Ba2Hf7O16 (space group R-3) | Boltzmann equation in r2SCAN | share of the lattice thermal conductivity that is tunnelling between modes at 300 K by the Boltzmann equation in r2SCAN 14.00 % | ratio of the best direction's lattice thermal conductivity to the worst's at 300 K by the Boltzmann equation in r2SCAN 1.57 | lattice thermal conductivity in its worst direction at 300 K by the Boltzmann equation in r2SCAN 3.89 W/(m K) | mean width of the phonons, as a share of their frequency, at 300 K by the Boltzmann equation in r2SCAN 2.70 % | mean lattice thermal conductivity at 300 K by the Boltzmann equation in r2SCAN 4.64 W/(m K) | mean lattice thermal conductivity in r2SCAN at 300 K in grains of 20 nm 2.3 W/(m K)
IrSbTe (space group No. 198) | r2SCAN+D4 | formation energy -0.5 eV/atom
TiCu5AgBe3 (space group No. 99) | DFT-r2SCAN (remark: the magnetic order is undecided) | largest atomic moment 0.61 μB | magnetisation 0.08 T | size of the spin polarisation at Fermi level 4 % | lead of parallel spins over the best other order 1 meV per magnetic atom
Cs2Rb3KTa2O8 (space group R3) | PBE0 | formation energy -2.3 eV/atom